Simulation summary

The reaction O-H* + Ru(EtCp)2 → O-Ru(EtCp)* + EtCpH (Ru(EtCp)2 = bis(ethylcyclopentadienyl)ruthenium) at a full inhibitor layer of 1,3-dimethylimidazol-2-ylidene (bound by IMe + H* → C5H9N2*; 0.7 per nm²) on amorphous SiO2 with 4.1 OH/nm² (cell footprint 1.45 nm², gas pressure set to 10 Pa) was studied in transition-state theory on optB88-vdW//r2SCAN+rVV10 (remark: not checked against measurements; one patch of a glass that a learned potential made; the slab has a lower form; with estimated vibrations), where its k_B T² d ln k/dT for the reaction from the adsorbed state at 250 °C equals 1.91 eV, its log10 of the first-order rate constant for reaction of the adsorbed species, in s⁻¹, at 250 °C equals -7.3, its log10(k_−1/s⁻¹) for the reverse step at 250 °C equals 4.2, its k_B T² d ln k_des/dT for the gaseous product at 250 °C equals 1.76 eV, its base-10 logarithm of the product desorption rate constant in s⁻¹ at 250 °C equals 0.8 and its log10 of the one-way (forward) rate per site in s⁻¹ at 250 °C, with no reverse reaction equals -9.8.